compound; symmetry; system; functional; remark; result
w-aluminum nitride; -; interstitial silicon (Si_i) diffusion, path: the lowest for long-range travel within one plane, charge 0; DFT (r2SCAN); "a rival form or path lies close; a doubtful electronic state; not checked against measurements"; "migration energy E_m at ΔV/V_0 = -1.5% (hydrostatic) 0.629 eV; migration energy E_m at ΔV/V_0 = +1.5% (hydrostatic) 0.696 eV; hopping barrier for (001) biaxial strain of -2% 0.476 eV; hopping barrier for (001) biaxial strain of +2% 0.859 eV; lowest migration barrier over all orientations with uniaxial stress along [100] giving -1% strain 0.596 eV; lowest migration barrier over all orientations with uniaxial stress along [100] giving +1% strain 0.650 eV"
wurtzite GaN with 8.33% Ca and 8.33% Si on the cation sublattice; -; (0001) thin film under -2% biaxial strain, one quasirandom Ga40Ca4Si4N48 supercell, monodomain state; DFT (LDA); not checked against measurements; "elastic constant C11 351 GPa; elastic constant C12 155 GPa; elastic constant C13 117 GPa; elastic constant C33 387 GPa; elastic constant C44 76 GPa"
ZrCuSi; Pnma; r2SCAN structure, axes b < a < c; r²SCAN+SOC; -; ballistic-limit conductance per cross-sectional area, current crossing the (111) plane 0.368 ×10¹⁵ S/m²
Ir(acac)3 adsorbed on Ir(111) precovered with 3.7 NH per nm²; -; 1.61 nm² cell, acac: acetylacetonate; RPBE//rev-vdW-DF2; "the same calculation in rev-vdW-DF2 missed its lab check on clean surfaces; the search may have missed a lower arrangement of the layer; it binds differently on the clean surface"; ΔΔE_ads vs. clean surface (positive = weaker binding) -1.18 eV